According to r²SCAN+rVV10, a zero-bias junction of FE Hf0.5Zr0.5O2(001) (Pca2_1) with Ta-terminated TaN(111) on both sides (8 cation planes thick, ordered alloy, rock-salt TaN strained to fit the film, abrupt single-domain model, polarization counted from cubic fluorite, with 1/2 O removed for each outermost cation at its top interface) (remark: not checked against measurements; an electrode reconstructed) has a difference in average electron barrier height of the two interfaces (polarization up minus down) of -0.79 eV, an energy difference between polarization states (up minus down) of 0.14 J/m² and a first-order offset voltage applied to the top electrode to make Pup and P_down equally stable of -0.13 V.